We ran a mean-field microkinetic model on r²SCAN+rVV10//rev-vdW-DF2 (worse than guessing on published processes) on thermal ALD of Pt on Pt(111) from Pt(MeCp)(CH3)3, then O3 (doses: 10 Pa for 2 s then 100 Pa for 10 s, with 5 s purges) (remark: this model missed its lab check; depends on steps whose barriers are unknown; the model has no sink for the precursor's carbon, so any that stays limits growth; saturation is unsure, as dense layers rebuild the surface; self-limited growth) and found that its net Pt growth per cycle (200 °C) is 1.8 atoms/nm², its net Pt growth per cycle (300 °C) is 2.3 atoms/nm² and its net Pt growth per cycle (400 °C) is 2.4 atoms/nm².